At the DD-PBE0 on HSE06 geometries level, Sc on Zr's site next to Ti on Zr's site in monoclinic ZrO2 [P21/c] (charge 0, spin 1/2, about C1 symmetry, nucleus: Zr with 7 O at 2.04 to 2.26 Å, 2.18 Å from the atom with the most spin) (remark: a lower, rearranged state exists; the isotropic part lacks core polarization) shows a ⁹¹Zr anisotropic hyperfine coupling constant b (A∥ = a + 2b) of 0.39 MHz.
According to r2SCAN on HSE06 geometries, Al on Hf's site next to Sc on Hf's site in HfZrO4 [Pc] (polar orthorhombic phase, Hf and Zr in alternate (001) planes, charge -1, spin 1/2, about C1 symmetry, nucleus: Zr with 7 O at 2.02 to 2.33 Å, 2.33 Å from the atom with the most spin) (remark: this charge is never the stable one; the isotropic part lacks core polarization; in a test radical the isotropic part was over 25% off the all-electron value) has a ⁹¹Zr anisotropic hyperfine coupling constant b (A∥ = a + 2b) of -0.47 MHz.